Simulation summary

binary-encounter-Bethe (BEB) theory on G0W0 levels//ωB97X-D3(BJ) predicts that gaseous IrOF2 (name: difluorooxoiridium) (remark: not checked against measurements) has a peak total electron-impact ionization cross section of 9.11 Å² and an electron energy at the peak of the ionization cross section of 100 eV.
binary-encounter-Bethe (BEB) theory on Hartree-Fock orbitals with an ωB97M-V threshold predicts that gaseous GeMe3(OMe) (name: methoxytrimethylgermane) (remark: this method missed its lab check) has a peak total electron-impact ionization cross section of 16.2 Å².
binary-encounter-Bethe (BEB) theory on Hartree-Fock orbitals with an ωB97M-V threshold predicts that gaseous Zr(OMe)3(OSiMe3) (name: trimethoxo(trimethylsiloxo)zirconium) (remark: not checked against measurements) has a peak total electron-impact ionization cross section of 29.7 Å² and an electron energy at the peak of the ionization cross section of 81 eV.
binary-encounter-Bethe (BEB) theory on G0W0 levels//ωB97X-D3(BJ) predicts that gaseous CoFCl(tmeda) (name: chlorofluoro(tetramethylethylenediamine)cobalt) (remark: not checked against measurements) has a peak total electron-impact ionization cross section of 29.3 Å² and an electron energy at the peak of the ionization cross section of 84 eV.
binary-encounter-Bethe (BEB) theory on G0W0 levels//ωB97X-D3(BJ) predicts that gaseous BCl3 (name: boron trichloride) (remark: this method missed its lab check) has a peak total electron-impact ionization cross section of 11.4 Å².
binary-encounter-Bethe (BEB) theory on G0W0 levels//ωB97X-D3(BJ) gives gaseous SO2Br (name: bromodioxosulfur) (remark: this method missed its lab check) a peak total electron-impact ionization cross section of 9.54 Å².
binary-encounter-Bethe (BEB) theory on Hartree-Fock orbitals with an ωB97M-V threshold predicts that gaseous InH3(AsH3) (name: (arsine)trihydridoindium) (remark: this method missed its lab check) has a peak total electron-impact ionization cross section of 10.5 Å².
binary-encounter-Bethe (BEB) theory on Hartree-Fock orbitals with an ωB97M-V threshold gives gaseous Sb(OEt)3 (name: triethoxoantimony) (remark: this method missed its lab check) a peak total electron-impact ionization cross section of 23.7 Å².